DFT results

monoclinic SrTe₂ (space group C2/c, monoclinic) by r2SCAN+D3(BJ) -> theoretical band gap 0.36 eV
orthorhombic Ag₂K₂GeSe₄ (space group Fddd, orthorhombic) by MS0 (remark: doubtful: it includes the strain energy of another functional's geometry) -> ΔHf -0.68 eV/atom
Li2Ta3N5 (space group C2/m), (100) surface, 9.7 Å film by DFT (PBEsol) -> DOS within ~0.2 eV of EF 0.166 states/eV per atom
rhombohedral hafnium(IV) nitride (space group R3̄m, rhombohedral), (112̄0)-oriented surface, film thickness 8.5 Å by r2SCAN+SOC -> EA 2.29 eV